Task: estimate the vdW-DF-cx result for monoclinic GaIBr (C2/m).
Answer: conduction-band effective mass 0.30 m_0

Task: estimate the DFT (r2SCAN) result for rhombohedral RhRbO₂ (R-3m) (remark: doubtful: two programs disagree under PBEsol).
Answer: conduction-band effective mass 1.82 m_0

Q: What does SCAN give for tetragonal Li₅PTe (P4/mmm)?
A: The conduction-band effective mass is 0.41 m_0.

Q: What does PBEsol+D3(BJ) give for trigonal Bi₂BaO₆ (P-31m)?
A: The conduction-band effective mass is 0.41 m_0.

Q: What does optB88-vdW give for monoclinic SrGe₂Br₆ (C2/m)?
A: The conduction-band effective mass is 0.61 m_0.

Q: What does DFT-PBEsol give for trigonal AlYSc₂N₄ (P3m1)?
A: The conduction-band effective mass is 0.35 m_0.

Task: estimate the PBEsol+U result for orthorhombic Zn₃Mg₂O₅ (Imm2).
Answer: conduction-band effective mass 0.27 m_0

Q: What does DFT (r2SCAN) give for cubic Zn₃PbSe₄ (P-43m)?
A: The conduction-band effective mass is 0.24 m_0.

Q: What does DFT (r2SCAN) give for tetragonal SnCd₂S₄ (I-42m)?
A: The conduction-band effective mass is 0.25 m_0.

Task: estimate the DFT (LDA) result for rhombohedral RbGeP (R3m).
Answer: conduction-band effective mass 0.32 m_0

Q: What does r2SCAN+D3(BJ) give for monoclinic Lu₃K₃Se₄S₂ (C2/m) (remark: doubtful)?
A: The conduction-band effective mass is 0.55 m_0.

Q: What does TASK give for orthorhombic Ti₂BiLiO₆ (Pmm2) (remark: doubtful)?
A: The conduction-band effective mass is 1.48 m_0.

Task: estimate the hybrid DFT (HSE06) result for InGa2SbAs2 (Imm2).
Answer: conduction-band effective mass 0.03 m_0

Q: What does DFT (r2SCAN) give for Ga3AlBP5 (R3m)?
A: The conduction-band effective mass is 0.22 m_0.

Q: What does MN15-L give for rhombohedral Li₂RbSb (R-3m)?
A: The conduction-band effective mass is 0.26 m_0.

Q: What does DFT (r2SCAN) give for orthorhombic AlGa₂YN₄ (Pmm2)?
A: The conduction-band effective mass is 0.23 m_0.

Task: estimate the vdW-DF3-opt1 result for orthorhombic CdBeSSe (Pmm2).
Answer: conduction-band effective mass 0.19 m_0

Task: estimate the r2SCAN+rVV10 result for orthorhombic Ca₄NAsTe (Cmcm).
Answer: conduction-band effective mass 0.33 m_0

Q: What does DFT (r2SCAN) give for orthorhombic Cd₃BeTe₂Se₂ (Cmm2)?
A: The conduction-band effective mass is 0.13 m_0.

Task: estimate the SCAN+rVV10 result for trigonal Hf₂CN₄ (P-3m1).
Answer: conduction-band effective mass 0.94 m_0

Q: What does DFT-PBEsol give for rhombohedral Al₄Ga₃InAs₈ (R3m)?
A: The conduction-band effective mass is 0.06 m_0.

Q: What does r2SCAN+rVV10 give for rhombohedral Ir₃CoSb₄Se₄ (R3)?
A: The conduction-band effective mass is 0.42 m_0.

Q: What does DFT (r2SCAN) give for trigonal Al₂CF₂ (P-3m1)?
A: The conduction-band effective mass is 0.49 m_0.

Q: What does MS1 give for Pb2ZrTiO6 (Cm) (remark: doubtful)?
A: The conduction-band effective mass is 0.57 m_0.

Q: What does TASK give for monoclinic YScSe₃ (P2₁/m)?
A: The conduction-band effective mass is 1.17 m_0.

Q: What does hybrid DFT (HSE06) give for rhombohedral KNS₃ (R3m)?
A: The conduction-band effective mass is 0.52 m_0.

Task: estimate the DFT-PBEsol result for monoclinic Sn₂SrBaSe₄ (P2/m).
Answer: conduction-band effective mass 0.21 m_0

Q: What does HLE16 give for K2Ba2GaBO6 (Cm)?
A: The conduction-band effective mass is 0.95 m_0.

Q: What does DFT-PBEsol give for trigonal K₅RbP₂ (P3m1) (remark: doubtful: the gap is so narrow that the bands may be inverted)?
A: The conduction-band effective mass is 0.12 m_0.

Q: What does DFT-PBEsol give for orthorhombic ZnBa₃O₄ (Cmmm)?
A: The conduction-band effective mass is 0.34 m_0.

Task: estimate the PBEsol+D3 result for orthorhombic HgMg₃O₄ (Cmmm).
Answer: conduction-band effective mass 0.21 m_0

Q: What does hybrid DFT (HSE06) give for monoclinic Hg₃ZnSSeTe₂ (Cm)?
A: The conduction-band effective mass is 0.04 m_0.